First-principles data

Task: estimate the DFT (PBEsol) result for the (010) face of monoclinic Sn2STe [Cm] (6.4 Å thick film).
Answer: surface energy σ 0.43 J m⁻²

Q: What does rSCAN give for P-site S in zincblende AlP (1 in every 27 substituted) (remark: doubtful: it includes the strain energy of another functional's geometry)?
A: The energy of substitution is 0.20 eV.

Q: What does rev-vdW-DF2 give for Ga2Sc3AlB2N8 [C2] (remark: doubtful: it includes the strain energy of another functional's geometry)?
A: The ΔE_mix vs. Aem2 GaAl2BN4 and Aem2 GaSc2BN4 is 102.9 meV/atom.

Task: estimate the DFT (PBE) result for triclinic BaSr3In4O10 [P1].
Answer: effective mass of electrons 0.28 m_0

Task: estimate the PBE0@PBE result for the (0001) face of β-Ge3N4 [P63/m] (4.7 Å thick film).
Answer: ionisation energy 7.31 eV

Q: What does DFT (PBEsol) give for cubic Laves phase TiCo2?
A: The density of states N(E) averaged over approximately EF ± 0.4 eV is 1.395 states/eV per atom.

Task: estimate the r2SCAN meta-GGA result for cubic KBi2 [Fd-3m] (remark: doubtful: the k-mesh, or the interpolation on it, may be too coarse).
Answer: a 9.498 Å, density 7.087 g/cm^3, average nearest-neighbor distance 3.551 Å and mean interatomic distance between bismuth and its 6 nearest neighbouring atoms 3.358 Å
Measurements on KBi2 (Fd-3m) find a = 9.5 Å (C15 (Cu2Mg type)).

Task: estimate the PBE0+D3(BJ)-ATM result for tetragonal VZr2NbO8 [I-4].
Answer: calculated E_gap 3.35 eV